{"formula": "N DB (backed by 2 Si) near the Si(110)/nitrided SiO2 interface", "case": "0.3 Å into the amorphous SiO2 from interface 2, total charge 0, reaction: N-H → bare N + H on a nearby anion", "xc": "RPBE", "remark": "one path at one site in one model; not checked against measurements", "forward barrier [eV]": 2.15}
{"formula": "normally bonded Si-N pair near the polar-face 4H-SiC/nitrided SiO2 interface", "case": "1.2 Å into the 4H-SiC from interface 2, the C face, (000-1), of 4H-SiC against nitrided SiO2, total charge 0, reaction: among the atoms of Si-N + H2O, a step that breaks O-H and forms N-H and Si-O", "xc": "RPBE", "remark": "one path at one site in one model; a more direct path may be much lower; not checked against measurements", "forward barrier [eV]": 0.38, "reverse barrier [eV]": 0.20}
{"formula": "Ge dangling bond back-bonded to two Ge and one O near the HfO2/Ge(001) interface", "case": "0.4 Å into the Ge from interface 2, the lower (001) face of Ge against HfO2, total charge 0, reaction: Ge-H + H′2 → Ge-H′ + HH′", "xc": "r2SCAN", "remark": "one path at one site in one model; an end point may not be fully relaxed; more than one step, with one saddle converged; the path dips below its start; not checked against measurements", "forward barrier [eV]": 0.63}
{"formula": "near-interface O vacancy in Al2SiO5/GaN(0001)", "case": "5.0 Å into the amorphous Al2SiO5 from interface 1, the Ga face, (0001), of GaN against Al2SiO5, total charge 0, reaction: the O vacancy + H2 → 2 H on its cations", "xc": "HSE06", "remark": "one path at one site in one model; may include a change elsewhere in the stack; not checked against measurements", "forward barrier [eV]": 1.80, "reverse barrier [eV]": 2.41, "reaction energy (final less initial state) [eV]": -0.61}